First-principles data

- trivanadium pentoxide in C2/c: r²SCAN+U energy of the lowest non-altermagnetic order relative to the lowest altermagnetic order -15.5 meV per magnetic atom
- NiIrO<sub>4</sub> in P-42<sub>1</sub>m: r²SCAN+U energy of the lowest non-altermagnetic order relative to the lowest altermagnetic order -94.1 meV per magnetic atom
- GdMoO<sub>5</sub> in P2<sub>1</sub>/c: DFT (r2SCAN) energy of the lowest non-altermagnetic order relative to the lowest altermagnetic order -0.9 meV per magnetic atom
- BiRuO4 in P21: DFT (r2SCAN) energy of the lowest non-altermagnetic order relative to the lowest altermagnetic order -3.3 meV per magnetic atom